First-principles data

Calculations on AlMnNiW (space group F-43m) with r2SCAN+SOC yield a N(E) within ~0.2 eV of E_F of 1.055 states/eV per atom and a ⟨v_F⟩ of 2.617 10⁵ m/s.
With DFT-PBEsol, we obtain for LaPt4Al3 (space group R-3m) (+0.75% biaxial strain in the (11-20) plane) a N(E) within ~0.2 eV of E_F of 0.285 states/eV per atom, a ΔE vs. the undeformed cell of 1.264 meV atom⁻¹ and a mean in-plane stress σ_∥ (positive = tensile) of 1.545 GPa.
Calculations on CaGa2PdPt (space group I-4m2) (same cell size and shape as CaPdCuGa2) with DFT-HSE06 yield a N(E) within ~0.2 eV of E_F of 0.394 states/eV per atom.
Calculations on AgCaCuY (space group F-43m) with DFT-r2SCAN yield a N(E) within ~0.2 eV of E_F of 0.692 states/eV per atom, a ⟨v_F⟩ of 5.659 10⁵ m/s, an isotropically averaged Drude plasma energy of 5.607 eV and a directionally averaged resistivity–mean free path product of 9.653 10⁻¹⁶ Ω m².
Calculations on BaCu2Pt2 (space group I4/mmm) with AM05 yield a N(E) within ~0.2 eV of E_F of 0.396 states/eV per atom.
Calculations on Se2Te2VW (space group P3m1) (same cell size and shape as TaWSe2Te2) with MS-PBEl yield a N(E) within ~0.2 eV of E_F of 0.124 states/eV per atom, a spin polarisation of the electronic states near the Fermi level of 53.22 % and a largest local magnetic moment (spin contribution) of 1.141 μB.
Calculations on L12 Pt3Sn (under biaxial strain of +1% in the (111) plane, other dimensions fixed) with SCAN yield a N(E) within ~0.2 eV of E_F of 0.300 states/eV per atom, a ⟨v_F⟩ of 3.351 10⁵ m/s, a ΔE vs. the undeformed cell of 4.843 meV atom⁻¹ and a mean in-plane stress σ_∥ (positive = tensile) of 4.943 GPa.
Calculations on Rh2Ti (space group Cmmm) with BEEF-vdW yield a N(E) within ~0.2 eV of E_F of 0.731 states/eV per atom.
Calculations on Al4CaNi2Sc (space group Amm2) with MS2 yield a N(E) within ~0.2 eV of E_F of 0.494 states/eV per atom.
Calculations on CoNb2Ni3 (space group R-3m) (at 7.5 gigapascals) with DFT-HSE06 yield a N(E) within ~0.2 eV of E_F of 1.007 states/eV per atom.
Calculations on CaYPt2 (space group P4/mmm) with BLYP yield a N(E) within ~0.2 eV of E_F of 0.432 states/eV per atom and a ⟨v_F⟩ of 6.800 10⁵ m/s.
With HSEsol, we obtain for Au2Ge2Y (space group I4/mmm) (at 9 gigapascals) a N(E) within ~0.2 eV of E_F of 0.162 states/eV per atom.
Calculations on CN2Ta2Ti4 (space group C2) with BEEF-vdW yield a N(E) within ~0.2 eV of E_F of 0.702 states/eV per atom.
Calculations on AsMgPd2 (space group Fm-3m) (same cell size and shape as MgPd2Sb) with MS2 yield a N(E) within ~0.2 eV of E_F of 0.389 states/eV per atom and a ⟨v_F⟩ of 5.592 10⁵ m/s.
Calculations on AgCuScY (space group P4mm) with WC yield a N(E) within ~0.2 eV of E_F of 0.720 states/eV per atom and a ⟨v_F⟩ of 3.932 10⁵ m/s.
Calculations on NiAgGaAl (space group F-43m) with DFT-HSE06 yield a N(E) within ~0.2 eV of E_F of 0.185 states/eV per atom and a ⟨v_F⟩ of 13.67 10⁵ m/s.